- wurtzite gallium nitride, Ga antisite on the N site, charge 0, spin 1, about C3v symmetry, nucleus: Ga with 4 N at 1.95 to 1.96 Å, 3.73 Å from the atom with the most spin, mean of 3 alike: DD-PBE0 on HSE06 geometries (remark: the isotropic part lacks core polarization) Fermi contact term for ⁶⁹Ga -9.81 MHz, axial hyperfine coupling constant b of ⁶⁹Ga (with A∥ = a + 2b) 0.24 MHz